First-principles data

Task: estimate the GGA-PBEsol result for substitutional thallium on the lead site (3-fold site) in tetragonal red lead (1 out of 12) (remark: doubtful).
Answer: calculated largest Eg near the Fermi energy 0.563 eV
In the lab, undoped Pb3O4 (P42/mbc) shows a band gap of 2.1 eV (diffuse reflectance spectroscopy).

Task: estimate the LDA result for the (110) surface of K2CuO2 (I4/mmm) (10.9 Å film).
Answer: net magnetization 0.00 Bohr magnetons per atom